Calculated properties

LAK on r²SCAN geometries gives an O atom (bonded to 3 In and 1 Ga; 3.16 Å from the defect) at an O vacancy (charge 0; the missing O was bonded to 3 In and 1 Ga; nearest metals In at 1.7 Å, Ga at 1.7 Å, In at 2.6 Å, In at 2.8 Å and In at 3.5 Å) in amorphous indium gallium zinc oxide with an atomic ratio of In:Ga:Zn = 3:1:1 (remark: such values missed their lab check; a learned potential made the glass) a nuclear quadrupole coupling constant C_Q of ¹⁷O of -3.81 MHz.

DD-r²SCAN predicts that the (Si(i)–B(Si)) defect complex in diamond cubic Si (lowest-energy structure taken separately for each charge) has a relaxation volume ΔV_rel of the -1 charge state, Fermi energy at the valence band edge of 1.0 Å³, a relaxation volume for q = -1, EF at the CBM of 3.8 Å³, a lowest (most negative or least positive) strain derivative of the formation energy among defect orientations, (001) biaxial tension, charge state -1, Fermi level at the valence band maximum of -44 meV/%, a biaxial strain coefficient of the defect formation energy ((001) plane, tensile positive), highest value over all orientations, charge state -1, Fermi energy at the valence-band edge of 9 meV/%, a rate of change of the formation energy with uniaxial-stress tensile strain along [110], q = -1, Fermi energy at the valence band edge, lowest value over orientations of -114 meV/% and an upper limit over orientations of the formation energy vs. tensile strain slope, uniaxial stress along [110], charge -1, Fermi energy at the valence band edge of 74 meV/%.

harmonic transition-state theory on r²SCAN+rVV10//rev-vdW-DF2 gives the elementary step SiH2I* + * → SiHI* + H* on NbSi2(10-12) with Si termination (remark: the same calculation in rev-vdW-DF2 missed its lab check on barriers; a bond is so stretched that an adsorbate may be little more than its pieces; further bonds break past the saddle) a decadic logarithm of the forward rate coefficient in s⁻¹ at 200 °C of 11.5, a decadic logarithm of the forward rate coefficient in s⁻¹ at 300 °C of 11.7 and a decadic logarithm of the forward rate coefficient in s⁻¹ at 400 °C of 11.9.

r²SCAN+rVV10 predicts that polar orthorhombic (Pca21) HfO2 with Sm on 6.25% of the cation sites and compensating vacancies on 1.56% of the O sites (stress-free, one quasi-random Hf30Sm2O63 cell) has a volume per cation site of 33.62 Å³ and a mean polar displacement of the anions from their fluorite sites of 0.275 angstrom.

scalar-relativistic r²SCAN gives the isolated neutral In–Hg diatomic system (lowest-energy state found, separate α and β spatial orbitals) an excess of α over β electrons at an interatomic distance of 0.4 Å of 1, an excess of α over β electrons at an interatomic distance of 0.45 Å of 1, an excess of α over β electrons at an interatomic distance of 0.5 Å of 1, an excess of α over β electrons at an interatomic distance of 0.7 Å of 1, an excess of α over β electrons at an interatomic distance of 0.8 Å of 1 and an excess of α over β electrons at an interatomic distance of 0.9 Å of 1.

PBE0-D3(BJ)//ωB97X-D3(BJ) gives the gas-phase dissociation CF2=CFCH=CH2 → CF2CFCHCH + H (parent molecule: 1,1,2-trifluoro-1,3-butadiene) (remark: not checked against measurements) a bond dissociation energy at 0 K of 4.68 eV.

a mean-field microkinetic model on rev-vdW-DF2 (worse than guessing on published processes) predicts that thermal ALD of CuAl2 on Al-terminated θ-CuAl2(001) from [Cu(iPr-amd)]2, then Al(N(CH3)2)3, then H2 (doses: 10 Pa for 2 s then 100 Pa for 10 s then 100 Pa for 10 s, with 5 s purges, iPr-amd: N,N'-diisopropylacetamidinate) (remark: this model missed its lab check; the precursor already loosens a ligand as it lands; the model has no sink for the precursor's carbon, so any that stays limits growth; saturation is unsure, as dense layers rebuild the surface; no growth of CuAl2, with solid AlN favoured; that may be false, as this functional puts deposition too far uphill; a gap in growth may be false, as a full layer can jam in the model) has a net Al loading per cycle at T = 300 °C of 0.00 atoms/nm² and a net Cu loading per cycle at T = 300 °C of 0.00 atoms/nm².

vdW-DF2 predicts that CO2 adsorbed on bare Ru(0001) (coverage 0.99 per nm², intact) (remark: the same calculation in r2SCAN+rVV10 missed its lab check) has an electronic adsorption energy ΔE_ads, exothermic negative of 0.13 eV.

r²SCAN+rVV10//rev-vdW-DF2 predicts that the reaction Al(CH3)2(Cp)* → Al(CH3)(Cp)* + CH3* on Al-terminated RuAl(100) (remark: this method puts whole depositions too far uphill) has a reaction energy at infinite separation of the adsorbed species of 0.20 eV.

RPBE ΔSCF on r²SCAN+rVV10 geometries gives an N atom (bonded to 2 C and Hf, and to Mo of the surface; one of 3 alike) of intact adsorbed Hf(NMe2)4 on bare Mo(110) (coverage 0.89 per nm²) (remark: its lab check passed, but had no case like this) an EB(N 1s) (EF = 0, calibrated to one experimental line) of 398.73 eV.

PBEsol predicts that a 4-atom W cluster on α-cristobalite SiO2(101) with 4.9 single silanols per nm² (lowest form found, unreacted with the surface) (remark: the same calculation in r2SCAN+rVV10 missed its lab check; may include a change of the surface itself; rests on an intact structure that is metastable against reacting with the surface) has an island binding energy per atom with respect to well-separated adatoms (> 0 if bound) of 4.35 eV, an E_(N−1) + E1 − EN (adsorbed clusters and isolated adatom) of 6.11 eV, an energy per atom relative to the bulk metal of 4.29 eV and a cluster binding energy per atom with respect to atoms in vacuum (> 0 if bound) of 4.85 eV.

one-shot HSE06 on r²SCAN+rVV10 orbitals and geometries gives an unsupported (112) nanosheet comprising 8 cationic layers of t-HfO2 (P42/nmc) (2 adsorbed H2O per face per 36 Å² surface unit cell, indices based on a 3.6 × 3.6 × 5.2 Å unit cell) (remark: not checked against measurements; it may have no barrier to the lower form; sensitive to the arrangement of H; only metastable; the k-mesh can miss a band edge) an E_vac − E_CBM(bulk) averaged over both faces of 0.86 eV.

ωB97M-V//ωB97X-D3(BJ) gives gaseous HfCl3(NEt2) (name: trichloro(diethylamido)hafnium) (remark: not checked against measurements) an IP_vert of 8.96 eV, an adiabatic IP of 8.32 eV, an AEA of 0.64 eV and a negative-ion vertical detachment energy of 1.59 eV.

ωB97X-D3(BJ) predicts that gaseous SiF3(OCH2CF3)⁻ (doublet, anion of: trifluoro(2,2,2-trifluoroethoxy)silane) (remark: the ion is at best metastable) has a largest F–Si–O bond angle of 105 °.

HSE06 predicts that one N atom replacing one O atom in amorphous In-Ga-Zn oxide (In:Ga:Zn atomic ratio 10:1:1) (in place of an O atom that had three In nearest neighbors at 2.07, 2.10 and 2.16 Å) (remark: a learned potential made the glass; not checked against measurements, and a related check on crystals missed; a single hole may be bound too weakly; one site in one model) has a donor ionization energy (+1/0) of 0.75 eV, an acceptor level (0/-1) below Ec of -0.41 eV, a donor level (+1/0) above Ev of 1.36 eV and an acceptor ionization energy (0/-1) of 2.52 eV.

HSE06 on r²SCAN+rVV10 geometries gives Sc in place of Al paired with O in place of N at the 180° domain wall on (10-10) in wurtzite AlN (the zigzag inversion boundary IDB*, charge +1, defect at (0.333, 0.667, 0) and (0.333, 0.667, -0.5) of the non-polar parent's cell, one defect per 93 Å² of wall) (remark: not checked against measurements; uncorrected for its images' field, which can attract the wall) a defect–domain-wall binding energy (positive = attractive) of 0.063 eV and an absolute value of the defect energy difference between the two domains of 0.284 eV.

RPBE//rev-vdW-DF2 gives TaNBr2 adsorbed on N-terminated ε-TaN(10-11) (remark: the same calculation in rev-vdW-DF2 missed its lab check) a formation energy relative to Ta(s), HBr(g), NH3(g) and H2(g) of -4.42 eV.

PBE0-D3(BJ)//ωB97X-D3(BJ) predicts that the process e⁻ + Nb(SiH3)Cl4 → NbCl4⁻ + SiH3 (DEA, gas phase) (remark: not checked against measurements) has a thermochemical threshold at 0 K of -1.16 eV.

ωB97X-D3(BJ) gives gaseous MoOF3I a net dipole moment of 1.10 D.

r²SCAN predicts that the orthorhombic antipolar polymorph of Hf0.5Zr0.5O2 with Pbca symmetry (in-plane lattice fixed to the polar phase's (001) plane at 0% biaxial strain, most stable orientation of this phase, one Hf16Zr16O64 special quasirandom structure) (remark: not checked against measurements) has an energy relative to the polar o-phase (Pca2_1) film of -11.7 meV per formula unit.

r²SCAN-D4//ωB97X-D3(BJ) predicts that the gas-phase ion-pair formation e⁻ + PO(OMe) → P(OMe)⁺ + O⁻ + e⁻ (remark: not checked against measurements) has a thermochemical threshold at 0 K of 13.57 eV.

HSE06 ΔSCF on r²SCAN geometries predicts that Mg(Zn) in InGaZnO4 [P2/m] (Ga and Zn ordered in rows, charge 0, atom: Zn with 5 O at 1.97 to 2.36 Å, 3.2 Å from the defect) (remark: such values missed their lab check, which had only other elements) has a Zn 2p binding energy shift with respect to the pristine bulk of 0.05 eV.

rev-vdW-DF2 predicts that an adlayer of atomic F on Al-terminated Al3Ta(110) (1.4 nm² cell) (remark: not checked against measurements; the surface itself rearranges; may be far too high, as forms that rebuild the surface were set aside) has a mean reaction energy per adsorbate for forming the adlayer from F2(g), at 15.1 nm⁻² of -4.34 eV, a mean reaction energy per adsorbate for forming the adlayer from F2(g), at 18.6 nm⁻² of -4.25 eV and a mean reaction energy per adsorbate for forming the adlayer from F2(g), at 20.1 nm⁻² of -4.22 eV.

optB88-vdW//rev-vdW-DF2 predicts that adsorbed Ir(CH2CHCH2)(CO)3 on Ir(211) (remark: the same calculation in rev-vdW-DF2 missed its lab check on binding energies; some starts fell apart, so it may be short-lived) has an adsorption free energy in the harmonic approximation at 200 °C and 10 Pa of -2.30 eV, an adsorption free energy in the harmonic approximation at 300 °C and 10 Pa of -1.97 eV and an adsorption free energy in the harmonic approximation at 400 °C and 10 Pa of -1.64 eV.

scalar-relativistic ωB97M-V predicts that the isolated neutral Zn–Rh diatomic system (lowest-energy state found, separate α and β spatial orbitals) (remark: unlike r2SCAN's) has an excess of α over β electrons at an interatomic distance of 0.35 Å of 1 and an excess of α over β electrons at an interatomic distance of 0.45 Å of 1.

rev-vdW-DF2 predicts that the reaction Rh(acac)(CO)2* → Rh(CH3C(O)CHC(CH2)O)(CO)2* + H* on Rh(111) precovered with 5.1 O per nm² (1.57 nm² cell, acac: acetylacetonate) (remark: this method missed its lab check on clean surfaces' barriers) has a barrier height from the adsorbed reactant to the transition state of 0.44 eV, an ETS − E(gas-phase reactant) of -2.11 eV and a ΔEa,app (covered − clean), with gas-phase reference states of 0.81 eV.

harmonic transition-state theory on r²SCAN+rVV10//rev-vdW-DF2 predicts that the reaction CH3C(N)NH* → CH3C(N)N* + H* on Al/Co-terminated CoAl(110) (remark: the same calculation in rev-vdW-DF2 missed its lab check on barriers; the slab's lower magnetic state isn't used) has a decadic logarithm of the forward rate coefficient in s⁻¹ at 200 °C of 4.3, a decadic logarithm of the forward rate coefficient in s⁻¹ at 300 °C of 5.9, a decadic logarithm of the forward rate coefficient in s⁻¹ at 400 °C of 7.0 and a lg(k_rev/s⁻¹) at 300 °C, site-normalised, unit coverages of 1.9.

PBEsol predicts that Ge [Fd-3m] (sheared along [001] on (110), cell otherwise free to relax) (remark: the same calculation in r2SCAN missed its lab check) has an ideal shear strength (ISS) taken as the first peak in true stress of 10.4 GPa.

ωB97M-V/SMD//B3LYP-D4 with no outer waters and a literature proton hydration energy predicts that the acid ionization [Ge(OH)2(H2O)](aq) ⇌ H⁺(aq) + [Ge(OH)3]⁻(aq) (remark: this method missed its lab check; the method's mean absolute error on like measurements is 4.1 log units) has a pK_a at 25 °C of 5.2 and a ΔG°_rxn(25 °C) of 29.9 kJ mol⁻¹.

PBEsol + non-self-consistent spin-orbit coupling on rescaled r²SCAN geometries predicts that a freestanding [100]-oriented nanowire, 1.27 nm in diameter, of W [Im-3m] (25-atom repeat unit, axial transport at 300 K) (remark: not checked against measurements) has a conductance in the ballistic limit of 17.2 G₀, a ballistic Landauer conductance per cross-sectional area G/A of 1.07 ×10¹⁵ S/m², a (G_bal/A)/(G_bal/A)_bulk of 1.20 and a fraction of bulk conductivity at the same constant scattering time of 0.792.

scalar-relativistic LDA gives the isolated neutral Ti–Y diatomic system (lowest-energy electronic solution found, vs. two non-interacting atoms) (remark: not checked against measurements) an interatomic potential at 2 Å of -2.316 eV and an interatomic potential at 2.2 Å of -2.666 eV.

RPBE on r²SCAN geometries gives Pd migration by the vacancy mechanism in NiSi [Pnma] (on Si's site, paired with a vacancy of Si, axes b < a < c) (remark: not checked against measurements; may not be converged with the cell's size; the host rearranges differently round the pair and the lone vacancy) a vacancy–solute binding energy, positive for attraction of -0.06 eV.